According to HSE06-D3(BJ)//r2SCAN+rVV10, HfCl4 adsorbed on a full inhibitor layer of CF3COOH (bound by CF3COOH + NH2* → C2O2F3* + NH3; 3.4 per nm²) on amorphous Si3N4 surface with 4.3 NH2 nm⁻² and 4.3 NH nm⁻² (1.16 nm² periodic slab model) (remark: not checked against measurements; one patch of a glass that a learned potential made; the slab has a lower form) has a molecular ΔE_ads (negative for binding) of -1.03 eV.
According to RPBE//r2SCAN+rVV10, H2 adsorbed on a full inhibitor layer of (dimethylamino)trimethylsilane (bound by SiMe3(NMe2) → SiC5H14N* + ½ H2; 1.9 per nm²) on bare Ru(0001) (1.57 nm² cell) (remark: r2SCAN+rVV10 missed its lab check on layers' densities and losses; includes a rearrangement of the surface; the adsorbed molecule has a nearly broken bond) has a molecular ΔE_ads (negative for binding) of 0.17 eV.
According to r2SCAN+rVV10, (cyclopentadienyl)tris(dimethylamido)hafnium adsorbed on a full inhibitor layer of diethyl sulfide (bound by Et2S → C4H9S* + ½ H2; 2.7 per nm²), less one molecule per cell, on bare Cu(111) (1.48 nm² cell) (remark: not checked against measurements) has a molecular ΔE_ads (negative for binding) of -0.99 eV.
At the optB88-vdW//r2SCAN+rVV10 level, bis(ethylcyclopentadienyl)ruthenium adsorbed on a full inhibitor layer of butyltrihydroxysilane (bound by Si(nBu)(OH)3 → SiC4H11O3* + ½ H2; 5.6 per nm²) on clean TiN(100) (1.78 nm² periodic slab model) (remark: not checked against measurements; its electronic state is in doubt) shows a molecular ΔE_ads (negative for binding) of -0.66 eV.
According to r2SCAN+rVV10, MoCl5 adsorbed on a full inhibitor layer of butanethiol (bound by BuSH + OH* → C4H9S* + H2O; 5.7 per nm²) on model of the native oxide film on cobalt, wurtzite CoO(0001) with bridging OH at a surface density of 5.7 nm⁻² (1.40 nm² periodic slab model) (remark: not checked against measurements) has a molecular ΔE_ads (negative for binding) of -0.74 eV.
At the r2SCAN+rVV10 level, butanoic acid adsorbed on clean W(110) (1.13 nm² periodic slab model) (remark: the adsorbed molecule has a nearly broken bond) shows a molecular ΔE_ads (negative for binding) of -2.26 eV.
According to optB88-vdW//r2SCAN+rVV10, HfCl4 adsorbed on a full inhibitor layer of bis(dimethylamino)dimethylsilane (bound by SiMe2(NMe2)2 + H* → SiC4H12N* + C2H7N; 1.7 per nm²) on amorphous HfO2 with 6.7×10¹⁴ OH/cm² (1.19 nm² periodic slab model) (remark: not checked against measurements; includes a rearrangement of the surface; one patch of a glass that a learned potential made) has a molecular ΔE_ads (negative for binding) of -2.13 eV.
At the r2SCAN+rVV10 level, MoOCl4 adsorbed on a full inhibitor layer of ethanol (bound by EtOH → C2H5O* + ½ H2; 5.9 per nm²) on clean Mo(110) (1.54 nm² periodic slab model) (remark: not checked against measurements; the adsorbed precursor is ionized, so this holds only at about one per cell) shows a molecular ΔE_ads (negative for binding) of -2.88 eV.
According to r2SCAN+rVV10, butanethiol adsorbed on hydroxylated m-ZrO2(-111) surface (4.5 bridging OH/nm²) (1.33 nm² periodic slab model) (remark: not checked against measurements; includes a rearrangement of the surface) has a molecular ΔE_ads (negative for binding) of -1.14 eV.
At the optB88-vdW//r2SCAN+rVV10 level, MoO2Cl2 adsorbed on a full inhibitor layer of 1,2-ethanedithiol (bound by ethanedithiol + OH* → C2H5S2* + H2O; 2.7 per nm²) on amorphous Al2O3 with 7.2 OH per nm² (1.11 nm² cell) (remark: not checked against measurements; includes a rearrangement of the surface; one patch of a glass that a learned potential made; the slab has a lower form) shows a molecular ΔE_ads (negative for binding) of -1.10 eV.
At the rev-vdW-DF2//r2SCAN+rVV10 level, (3-aminopropyl)triethoxysilane adsorbed on amorphous SiO2 with 4.1×10¹⁴ OH/cm² (1.45 nm² periodic slab model) (remark: not checked against measurements; one patch of a glass that a learned potential made; the slab has a lower form) shows a molecular ΔE_ads (negative for binding) of -1.67 eV.
At the optB88-vdW//r2SCAN+rVV10 level, bis(cyclopentadienyl)dihydridomolybdenum adsorbed on Si(100)-2×1:H, with a single H on every dimer atom (1.18 nm² periodic slab model) (remark: not checked against measurements) shows a molecular ΔE_ads (negative for binding) of -0.65 eV.